Calculated properties

We ran a mean-field microkinetic model on rev-vdW-DF2 (worse than guessing on published processes) on thermal atomic layer deposition of Ru on Ru(10-15) from Ru(chd)(CO)3 and H2O, with the metal precursor dosed first (doses: 10 Pa for 2 s then 100 Pa for 10 s, with 5 s purges, chd: 1,3-cyclohexadiene) (remark: this model missed its lab check; every site acts as a step edge in the model; the precursor already loosens a ligand as it lands; the model has no sink for the precursor's carbon, so any that stays limits growth; no growth of Ru; that may be false, as this functional puts deposition too far uphill) and found that its net Ru loading per cycle at T = 100 °C is 0.014 atoms/nm².